r2SCAN+rVV10 gives CaGaSb [No. 63] a mean Bader atomic volume of calcium of 14.8 Å3, a mean Bader atomic volume of gallium of 22.4 Å3 and a mean Bader atomic volume of antimony of 44.2 Å3.
r2SCAN meta-GGA predicts that Pd8Se2S [No. 12] has an electric field gradient V_zz at Se of 4.10 ×10²¹ V/m², a Se quadrupolar asymmetry parameter η_Q of 0.95, an electric field gradient V_zz at S of -2.79 ×10²¹ V/m², a S quadrupolar asymmetry parameter η_Q of 0.29, an abs(C_Q) for S of 4.69 MHz and a S NQR frequency ν_NQR (highest line) of 2.38 MHz.
r2SCAN shifted to the HSE06 gap gives Ba2CrH7 [No. 15] a direct absorption onset at α = 1 μm⁻¹ of 4.25 eV, a calculated excess of the optical onset over the energy gap of 0.04 eV, a direct absorption onset at α = 10 μm⁻¹ of 4.64 eV, an absorption coefficient at 589 nm from direct transitions of 0.00 per μm and a photovoltaic efficiency limit of a 0.5 μm film from direct optical transitions of 0.0 %.
r2SCAN meta-GGA predicts that Hf3Zn2In [No. 123] has a formation energy from the elements of -0.21 eV atom⁻¹.